At the r2SCAN+rVV10 level, La2SnBi4 (I4/mmm) shows a principal component of the electric field gradient at the bismuth site of 82.6 ×10²¹ V/m², a η_Q(Bi) of 0.67, a size of the Bi NMR quadrupolar coupling C_Q of 843 MHz and a highest NQR transition frequency for Bi of 135 MHz.